First-principles data

Crystal, Symmetry, System, Method, Remark, Result
TiPd2, I4/mmm, "(001) surface, thickness t = 8.6 Å", DFT-LDA, doubtful: it includes the strain energy of another functional's geometry, surface energy 2.14 J/m²
WTiSiGe3, C2, -, optB86b-vdW, -, density of states within about 0.2 eV of the Fermi level 0.386 states/eV per atom
Ca4FeO5, I4/m, -, TASK, "doubtful: the run may have ended in a false, metastable or unconverged electronic or spin state", computed band gap 0.00 eV
HfZr3O, Pm-3m, -, SCAN, -, density of states within about 0.4 eV of the Fermi level 0.769 states/eV per atom
Ga2BP3, Cm, "(010) surface, thickness t = 16.3 Å", hybrid DFT (HSE06), -, computed band gap 0.86 eV
La6Pd9Au3Si2Sb10, C222, closely spaced impurity pair, mBEEF, -, density of states within about 0.4 eV of the Fermi level 0.355 states/eV per atom
Fe5Si, P-3m1, "(10-10) surface, thickness t = 6.8 Å", hybrid DFT (HSE06), doubtful: it includes the strain energy of another functional's geometry, surface energy 2.20 J/m²
MgPt4Ni2Pd2, Imm2, -, MACE-MPA-0 (machine-learned potential), -, transverse speed of sound in a polycrystal 2.209 km/s; elastic Debye temperature 301.5 K